Computed values

Within PBEsol on HSE06 geometries, an iron-on-gallium substitution in wurtzite gallium nitride (charge -1, spin 2, about Cs symmetry, nucleus: Ga with 4 N at 1.91 to 1.97 Å, 3.18 Å from the atom with the most spin, mean of 2 alike) (remark: not a gapped ground state in this method) is found to have a ⁶⁹Ga nuclear quadrupole coupling eQV_zz/h of -12.2 MHz and a spin-up minus spin-down electron count in the atom's Voronoi cell of 0.007 electrons.
the reaction of Si(OH)₃–NHCH₃ (model compound for SiCN) with HF and the H₃O⁺ ion that cleaves the Si–N linkage in water (3 further explicit waters, etchant at 1 mol/L, its parts already together, associative path) was studied in r²SCAN-D4/SMD//B3LYP-D4 (remark: this method missed its lab check; ωB97M-V's Si-N barriers are far below those from measured etch rates), where its Gibbs free energy of activation ΔG‡ at 25 °C for the greatest climb from the reactants or any previously reached minimum equals 36.9 kJ mol⁻¹ and its log10(k_Eyring/s⁻¹) per bond at 25 °C with 1 mol/L pre-associated etchant equals 6.3.
the gas-phase reaction AsCl2(SH) → AsCl2 + SH was studied in a collision-limit estimate on ωB97M-V//PBE0-D3(BJ) (remark: not checked against measurements), where its common logarithm of an upper bound on the high-pressure-limit rate constant in s⁻¹ at 200 °C equals -9.3, its common logarithm of an upper bound on the high-pressure-limit rate constant in s⁻¹ at 300 °C equals -4.7 and its common logarithm of an upper bound on the high-pressure-limit rate constant in s⁻¹ at 400 °C equals -1.5.
Within r²SCAN+rVV10, an anatase TiO₂ supercell of 12 formula units with 4 Mg and 8 Ta substituting for Ti (lowest arrangement found, stress-free, space group P-1) (remark: not checked against measurements) is found to have an average Ta–ligand bond length of 1.969 Å, a d_min of Ta bonds of 1.841 Å, an effective coordination number (ECoN) of Ta of 5.7, a maximum Ta displacement from the ideal position of 0.14 Å, an average Mg–ligand bond length of 2.063 Å and a d_min of Mg bonds of 1.974 Å.
Gd- and Nb-codoped o-ZrO₂ (Pca2₁), Gd at 12.5% and Nb at 12.5% of the cation sublattice (stress-free, one quasi-random Zr24Gd4Nb4O64 cell) was studied in hybrid DFT (HSE06) (remark: not checked against measurements; the polar phase is strongly distorted), where its a-axis lattice parameter equals 5.357 Å, its b-axis lattice parameter equals 5.093 Å and its cell parameter c equals 5.134 Å.
the reaction 6 AlH3(N(CH3)3)(g) + 4 Ti(CH3)Cl3(g) → TiAl2(s) + 3 TiCl4(g) + 4 AlH2(CH3)(g) + 6 N(CH3)3(g) + 5 H2(g) was studied in r²SCAN+rVV10//rev-vdW-DF2 (remark: this method missed its lab check, putting depositions too far uphill), where its reaction energy from total electronic energies equals 3.23 eV, its reaction free energy at 200 °C with each gas at 1 bar equals -2.24 eV, its reaction free energy at 300 °C with each gas at 1 bar equals -3.28 eV and its reaction free energy at 400 °C with each gas at 1 bar equals -4.32 eV.
Within r²SCAN+rVV10, wurtzite AlN containing 33.3 at.% ytterbium relative to total cations (stress-free, one quasi-random Al32Yb16N48 cell, lowest unconstrained path found for polarization reversal in 48 formula units) (remark: not checked against measurements) is found to have a polarization reversal barrier of 47.2 meV per formula unit.
scission of surface-bound CHCNCH into surface-bound CHNC and CH on Ru(101̄1) was studied in harmonic transition-state theory on optB88-vdW//rev-vdW-DF2 (remark: the same calculation in rev-vdW-DF2 missed its lab check on barriers), where its lg(k_fwd/s⁻¹) at 200 °C equals 5.2, its lg(k_fwd/s⁻¹) at 300 °C equals 6.6, its lg(k_fwd/s⁻¹) at 400 °C equals 7.6 and its log10 of the reverse rate coefficient in s⁻¹ per surface site at 300 °C, for unit coverages of the reacting species equals -0.9.
Cu on Ag's site in Ag in Fm-3m was studied in RPBE (remark: the same calculation in PBEsol missed its lab check), where its relaxation volume ΔV_rel equals -5.9 Å3, its rate of change of formation energy with (111) in-plane biaxial tensile strain equals 31 meV/% and its strain coefficient of the formation energy for uniaxial stress along [100], tension positive equals 4 meV/%.
The reaction CH3O3S* + H2O → MeSO3H + OH* at a full inhibitor layer of methanesulfonic acid (bound by MeSO3H + NH2* → CH3SO3* + NH3; 3.4 per nm²) on amorphous Si₃N₄ surface with 4.3 NH₂ nm⁻² and 4.3 NH nm⁻² (1.16 nm² cell) was studied in r²SCAN+rVV10 (remark: its edge-sharing tetrahedra may be unusually reactive; one patch of a glass that a learned potential made; the slab has a lower form), where its r(O–Si) for the bond formed, product structure equals 1.64 Å.
An O atom (bonded to 3 In and 1 Zn; 3.69 Å from the defect) at an O vacancy (charge +2; the missing O was bonded to 2 In and 2 Zn; nearest metals In at 2.2 Å, In at 2.3 Å, Zn at 2.4 Å, Zn at 2.8 Å and Zn at 3.0 Å) in amorphous In-Ga-Zn oxide (In:Ga:Zn = 3:1:1) was studied in DFT (r2SCAN) (remark: not checked against measurements; a learned potential made the glass; without the cell's charged background, about 0.2 eV higher per unit of positive charge; with the core hole its sign may differ), where its initial-state ΔBE(O 1s) vs. the O mean in the defect-free film equals -0.16 eV and its O 1s BE shift (initial state only, same atom, defective minus pristine) equals 0.17 eV.
Within HSE06 ΔSCF on r²SCAN+rVV10 geometries, an F atom (bonded to Hf; F-Hf 1.96 Å) of intact adsorbed HfF4 on Si(100)-(2×1), with one Cl on each dimer atom (coverage 0.85 per nm²) (remark: not checked against measurements; at best metastable, as a reacted form is lower) is found to have an EB(F 1s) − EB(F 1s, F bonded to Hf in HfF₄ gas) of -2.55 eV.
Within B2GP-PLYP-D3(BJ)//ωB97X-D3(BJ), the gas-phase dissociation ZnMe(SiCl3) → Zn(SiCl3) + CH3 (remark: not checked against measurements) is found to have a BDE(0 K) of 2.96 eV.
gaseous Ni(allyl)2 (name: bis(allyl)nickel) was studied in ωB97M-V//ωB97X-D3(BJ) (remark: not checked against measurements), where its vertical ionization energy equals 7.34 eV, its EA_ad equals 0.05 eV and its vertical photodetachment energy of the anion equals 1.13 eV.
The silicon–vacancy complex (Si(Ga)–v(As)) in zinc blende gallium arsenide in F4̄3m (net spin 0 μB at charge 0 and 1 μB at charge -1) was studied in HISS (remark: the same atoms are lower as another defect; such values missed their lab check), where its photoluminescence linewidth at 0 K for recombination of a valence-band hole with the defect in charge state -1 equals 0.14 eV.
Within DFT (r2SCAN), an In atom (bonded to 5 O; 2.83 Å from the defect) at interstitial H (charge +1; as a hydroxyl; nearest metals Ga at 2.5 Å, In at 2.8 Å, In at 2.9 Å, In at 3.0 Å and In at 3.0 Å) in amorphous InGaZnO4 of low density (4.75 g/cm³) (remark: such values missed their lab check, which had only other elements; a learned potential made the glass; includes a lasting rearrangement of the glass) is found to have a quadrupole coupling constant C_Q of ¹¹⁵In of 441 MHz and an asymmetry parameter of the nuclear quadrupole interaction of 0.71.